First-principles data

* CoLa [#166], Ni atom occupying a Co lattice site, 1 out of 14: MS-PBEl density of states within about 0.4 eV of the Fermi energy 1.343 states/eV per atom
* InAu2Hf2 [#136]: hybrid DFT (HSE06) heat of formation -0.50 eV per atom
* ordered Cd0.25Zn0.75Se [#115], S atom occupying a Se lattice site (next to 4 Zn), 1 out of 16: DFT (r2SCAN) ΔE_sub -0.20 eV
* ReSrBa2O6(010) surface [#12], 6.0-Å-thick slab: HSE03 (remark: doubtful: it includes the strain energy of another functional's geometry) surface energy σ 0.73 J/m²
* AlAu [#62], Ga atom occupying an Au lattice site, with 12.5% gallium: DFT (LDA) (remark: doubtful: the cells may differ in a second way, such as a distortion that only some of them made, so their differences needn't come from the stated change) density of states within about 0.4 eV of the Fermi energy 0.252 states/eV per atom
* Zn2RhTa [#99], neutral vacant Ta site, 32-atom cell, chemical potentials of the pure elements: DFT (r2SCAN) E_f 2.11 eV
* Mo2V2S7Te [P3m1], neutral Te-on-S antisite (site 6 of 7), 36-atom cell: rVV10 spin polarisation near the Fermi level -24.19 %, net spin magnetic moment per cell 4.845 Bohr magnetons, largest local spin magnetic moment μ_spin 0.798 Bohr magnetons
* BaMoO4 [P21/m], (001) surface, 7.5 Å film: HLE16 electron affinity 3.10 eV
* AgAu5 [#38], neutral B interstitial, silver-rich, 36 atoms/cell: DFT (r2SCAN) (remark: doubtful) E_f 1.40 eV
* Pb2HfZrO6 [R-3]: TASK me* 0.42 m₀
* L12 Rh3Sc(311) surface, 5.8-Å-thick slab: DFT (PBEsol) work function φ 4.12 eV
* SnPbMgSe3(11-20) surface [#156], 8.3-Å-thick slab: hybrid DFT (HSE06) ionisation energy 5.17 eV
* Hf2TiC2N [#156], P atom occupying a C lattice site (next to 3 Hf and 3 Ti), 1 out of 8: PBEsol+DMFT maximum PM-phase persistent d-shell moment 0.097 Bohr magnetons, largest equal-time local magnetic moment of any d shell 1.507 Bohr magnetons
* Ga3TeSeS, Cd atom occupying a Ga lattice site (next to 1 Ga and 3 Se) in a sheet, 1 out of 18: r2SCAN+D4 (remark: doubtful: the k-mesh, or the interpolation on it, may be too coarse) work function φ 5.42 eV
* SnCo2Mn [#225], Mg atom occupying a Mn lattice site, 1 out of 8: SevenNet-l3i5 (machine-learned potential) ΔE_sub 0.36 eV
* CdPbP2 [I-42d]: PET-MAD-S 1.6+D3(BJ) (machine-learned potential) heat of formation 0.04 eV per atom